Simulation summary

Sn4Ge7Si (P3m1) by WC (remark: doubtful: it includes the strain energy of another functional's geometry) → formation energy 0.10 eV per atom